First-principles data

| crystal | symmetry | system | method | remark | ¹⁷O A_iso [MHz] | ¹⁷O dipolar hyperfine coupling T (A∥ = a_iso + 2T) [MHz] |
|---|---|---|---|---|---|---|
| o-HfO₂ | #29 | H interstitial defect next to N at the O position (Hᵢ–N_O), charge +1, spin 1/2, on the O site with 3 Hf at a mean 2.10 Å, about C1 symmetry, nucleus: O with 3 Hf at 2.05 to 2.14 Å, 2.88 Å from the atom with the most spin | r²SCAN on HSE06 geometries | this charge is never the stable one; the electron may be partly the host's own; in a test radical the isotropic part was over 25% off the all-electron value | -5.00 | -4.87 |